First-principles data

HSE06 ΔSCF on r2SCAN geometries run on a-In–Ga–Zn–O with cation ratio In:Ga:Zn = 4:2:3, O atom (neighbours Ga at 1.93 Å (which has 5 O), Zn at 2.01 Å (4 O), In at 2.17 Å (6 O), In at 2.28 Å (5 O); 2.52 Å from the defect) at an O vacancy holding two H (charge 0; as two H on metals; the missing O was bonded to 3 In and 1 Zn; nearest metals Zn at 2.1 Å, In at 2.2 Å, In at 2.3 Å, In at 2.5 Å and Zn at 3.1 Å) (remark: not checked against measurements; a learned potential made the glass) finished: ΔEB(O 1s) with respect to the pristine-film O average = -0.23 eV
HSE06 ΔSCF on r2SCAN+rVV10 geometries run on NH2/H-terminated AlN(10-10) (one NH2 on each top-layer Al, one H on each top-layer N), surface N atom (bonded to 2 H and Al, and to Al of the adsorbate; donating an H bond to N; level with the adsorbate-free surface's top heavy atom) beside the adsorbed product of the step N-H* + N-AlMe2* → (N)2AlMe* + CH4 (earlier: AlMe3 monomer binds at N-H and loses Me as CH4), at a coverage of 1.08/nm² (remark: its lab check passed, but had no case like this; the product may have lower forms) finished: N 1s core-electron binding energy (CEBE) from the adsorbate-free substrate's vacuum level on a scale anchored to one measured line = 402.96 eV, N 1s chemical shift referenced to the substrate's own N 1s line = 2.03 eV
r2SCAN+rVV10 run on clean (110) facet of W, reaction MoCl5 → MoCl4* + Cl* at a full inhibitor layer of acetic acid (bound by AcOH → C2H3O2* + ½ H2; 7.4 per nm²), surface cell area 1.48 nm² (remark: not checked against measurements; from a constrained structure, not a true saddle; the inhibitors move aside, over an unknown barrier) finished: ETS relative to the separated reactants = 2.01 eV, ΔETS, inhibited minus uninhibited surface, each at its best site = 8.77 eV
scalar-relativistic r2SCAN run on isolated neutral Sr–Pb atom pair, lowest-lying state found, unrestricted orbitals (remark: spin-contaminated, so the true ground state's may differ) finished: net unpaired electron count at an internuclear distance of 0.5 Å = 4, net unpaired electron count at an internuclear distance of 2.4 Å = 2, net unpaired electron count at an internuclear distance of 2.6 Å = 2, net unpaired electron count at an internuclear distance of 2.8 Å = 2
r2SCAN+rVV10 run on octafluorocyclobutane adsorbed on a free monolayer of MoS2, molecular adsorbate, areal density 0.72 nm⁻² (remark: not checked against measurements) finished: adsorption energy E_ads (negative = exothermic) = -0.34 eV
r²SCAN run on amorphous In-Ga oxide (In:Ga = 1:1), O atom (bonded to 2 In and 1 Ga; 2.85 Å from the defect) at an O vacancy holding one H (charge -1; as H on metal; the missing O was bonded to 1 In and 2 Ga; nearest metals Ga at 1.9 Å, Ga at 2.0 Å, In at 2.2 Å, In at 3.1 Å and Ga at 3.2 Å) (remark: not checked against measurements; a learned potential made the glass; it may ionize in a larger cell; metals trap two of the electrons, and in HSE06 such forms are almost never as stable as charge +1; without the cell's charged background, about 0.2 eV higher per unit of positive charge; with the core hole its sign may differ) finished: initial-state O 1s core-level shift (CLS) from the mean O binding energy in the defect-free film = -0.27 eV, O 1s BE shift (initial state only, same atom, defective minus pristine) = -0.12 eV
harmonic transition-state theory on rev-vdW-DF2 run on cleavage of iodine from surface-bound AlCl₂I, with AlCl₂ and I both staying adsorbed, on Al₃Ti(110) terminated by aluminum (remark: this method missed its lab check on barriers) finished: log10 of the forward rate constant in s⁻¹ at 200 °C = 11.7, log10 of the forward rate constant in s⁻¹ at 300 °C = 11.9, log10 of the forward rate constant in s⁻¹ at 400 °C = 12.0, log₁₀(k_−1/s⁻¹), reverse step, per site with θ = 1 for each reacting adsorbate, T = 300 °C = 11.7, log10 of the reaction probability per gas-surface collision at 300 °C = 0.0
r2SCAN-D4//ωB97X-D3(BJ) run on gas-phase ion-pair formation e⁻ + GaH2(SMe) → GaH(SMe)⁺ + H⁻ + e⁻ (remark: not checked against measurements) finished: 0 K thermochemical limit for the reaction = 9.55 eV